Calculated properties

compound & space group & system & method & remark & result \\
\hline
orthorhombic TiCl$_2$ (titanium dichloride) & Fmm2 & under biaxial strain of -0.5% in the (010) plane & rVV10 & - & energy relative to the unstrained cell 0.493 meV/atom; mean in-plane stress, positive in tension -0.808 GPa \\
monoclinic TaAs$_2$ (tantalum diarsenide) & C2/m & - & DFT (LDA) & doubtful: it includes the strain energy of another functional's geometry & energy of formation -0.5 eV/atom \\
GeSi7 & P-4m2 & - & GW (G₀W₀@PBE) & - & calculated smallest direct gap 1.170 eV \\
cubic NaHgPbSb & F-43m & - & DFT-PBEsol & - & longitudinal speed of sound in a polycrystal 2.478 km/s; transverse speed of sound in a polycrystal 1.096 km/s; elastic Debye temperature 122.3 K \\
cubic Fe$_2$MnPt & Fm-3m & - & rVV10 & - & net moment 2.2 μB/atom \\
tetragonal Zr$_4$Ti$_4$Ag$_3$Au & I4mm & - & SOGGA & - & density of states within about 0.4 eV of the Fermi level 0.886 states/eV per atom \\
tetragonal EuNiGe$_3$ & I4mm & - & DFT-r2SCAN & doubtful: it includes the strain energy of another functional's geometry & energy of formation -0.5 eV/atom \\
L12 titanium trialuminide & - & under uniaxial strain of -3% in the [110] direction, other dimensions fixed & DFT-PBEsol & - & lowest optical phonon at the zone centre (negative if imaginary) 269.4 cm⁻¹ \\
tetragonal CrPt & P4/mmm & - & DFT-r2SCAN & - & volume 14 Å³/atom \\
orthorhombic HfMo$_2$VO$_8$ & C222 & - & PET-OMat-S (machine-learned potential) & not the ground state & shear modulus (Hill average) 31.25 GPa; Young's modulus (Hill average) 88.42 GPa; Poisson's ratio (Hill average) 0.415; longitudinal speed of sound in a polycrystal 6.067 km/s; transverse speed of sound in a polycrystal 2.318 km/s; elastic Debye temperature 332.3 K \\
monoclinic SiO$_2$ (silica) & P2$_1$/c & under biaxial strain of -2% in the (001) plane & SevenNet-0+D3(BJ) (machine-learned potential) & doubtful & energy relative to the unstrained cell 1.914 meV/atom; mean in-plane stress, positive in tension -1.049 GPa \\
monoclinic FeRuGa & P2$_1$/m & - & DFT-PBEsol & - & volume 13 Å³/atom \\
tetragonal AgAl$_3$P$_2$Se$_2$ & P-4m2 & - & DFT-HSE06 & - & calculated band gap 2.2 eV \\
tetragonal Pd$_7$In & I4/mmm & uniaxial [001] strain of -1.5% & MS-B86bl & - & density of states within about 0.2 eV of the Fermi level 1.252 states/eV per atom \\
tetragonal ordered La$_3$Ga$_{0.75}$Al$_{0.25}$ & P4/mmm & - & DFT-r2SCAN & - & volume 30 Å³/atom \\
Sr2Ca4SeTe5 & C2/m & +1% uniaxial strain along [010] & DFT-HSE06 & - & longest distance from Te to its first shell of neighbours 3.303 Å; mean transverse strain -0.258 % \\
tetragonal Mn$_5$FeCo$_4$ & P4/mmm & - & DFT-PBEsol & - & net moment 1.9 μB/atom \\
rhombohedral Zn$_2$LaBiO$_6$ & R-3 & +5.4% [11-20]/[1-100] shear strain & DD-r2SCANH & - & calculated smallest direct gap 4.118 eV \\
tetragonal SrPdNiBiSb & P4/nmm & - & DFT-r2SCAN & - & density of states within about 0.2 eV of the Fermi level 0.507 states/eV per atom \\
monoclinic GaIn$_3$N$_2$Sb$_2$ & Pm & uniaxial [001] strain of +2.4% & MACE-MPA-0 (machine-learned potential) & doubtful: it relaxed to a cell whose proportions differ from the given one's by over 8% & energy relative to the unstrained cell 1.701 meV/atom; uniaxial stress, positive in tension 0.941 GPa \\
SrPd2Si2 & P4/nmm & - & MACE-MPA-0 (machine-learned potential) & - & bulk modulus 89 GPa \\
rhombohedral Zn$_2$Ga$_3$AlO$_8$ & R-3m & - & MACE-MPA-0+D3(BJ) (machine-learned potential) & - & lowest optical phonon at the zone centre (negative if imaginary) 120.5 cm⁻¹ \\
tetragonal BeMn$_3$Te$_4$ & P-4m2 & uniaxial [110] strain of +2.25% & DFT-PBEsol & - & volume 28 Å³/atom \\
HT-TiPtGe & - & under biaxial strain of -2.25% in the (001) plane & mTASK & - & calculated band gap 0.0 eV \\
monoclinic NaSnF$_2$I & P2$_1$/m & - & DFT-HSE06 & - & calculated smallest direct gap 3.899 eV; hole mass (harmonic mean over directions) 1.320 m_e \\
triclinic C$_{18}$H$_{16}$N$_2$O$_4$ & P-1 & - & HISS & - & calculated smallest direct gap 3.869 eV; hole mass (harmonic mean over directions) 2.997 m_e \\
hexagonal CoMo$_2$Ru$_3$ & P-6m2 & - & SevenNet-0 (machine-learned potential) & - & lowest optical phonon at the zone centre (negative if imaginary) 24.64 cm⁻¹ \\
In2Ga3P4As & Cm & at 6 GPa & DFT-HSE06 & - & longest distance from Ga to its first shell of neighbours 2.396 Å; change in volume -6.544 % \\
monoclinic Cu$_3$Ag$_6$In$_2$ & C2/m & keeping the Au$_3$Ag$_6$In$_2$ lattice & DFT-HSE06 & - & calculated band gap 0.0 eV \\
W4SeTe7 & Pm & +2.4% uniaxial strain along [100] & DFT (LDA) & - & calculated band gap 0.6 eV \\
trigonal ordered CrS$_{1.5}$Se$_{0.5}$ & P3m1 & under biaxial strain of +1% in the (0001) plane & PBEsol+DMFT & - & largest lasting moment of a d shell in the paramagnet 0.136 μB; largest instantaneous moment of a d shell 1.965 μB \\
cubic FeIn$_4$ & Im-3m & - & MS0 & - & energy of formation 0.1 eV/atom \\